{"formula": "V_O near the a-SiO₂/a-InGaZnO₄ interface", "case": "layer: amorphous InGaZnO₄, distance from interface 2: 1.2 Å, bonded atoms: 3 In", "xc": "TASK", "remark": "one site in one model; includes a wider rearrangement of the stack; not converged with the cell's size; a lower structure may be missing; the same calculation in HSE06 missed its lab check", "ε(+2/0) − E_VBM, a-InGaZnO₄ [eV]": 1.02}
{"formula": "N_O near the a-Al₂O₃/a-InGaZnO₄ interface", "case": "distance from interface 2 into the amorphous InGaZnO₄: 2.7 Å", "xc": "DFT-HSE06", "remark": "one site in one model; one charge is only metastable; the glass itself may hold the carrier; includes a wider rearrangement of the stack; this method missed its lab check", "ε(+1/0) − E_VBM, a-InGaZnO₄ [eV]": 2.71}
{"formula": "O vacancy with 2 added H atoms near the amorphous HfO₂/amorphous InGaZnO₄ interface", "case": "distance from interface 1 into the amorphous InGaZnO₄: 2.4 Å", "xc": "HISS", "remark": "one site in one model; one charge is only metastable; the glass itself may hold the carrier; the passivant doesn't stay bonded at the defect; includes a wider rearrangement of the stack; the same calculation in HSE06 missed its lab check", "ε(+4/+2) − E_VBM, a-InGaZnO₄ [eV]": 3.73}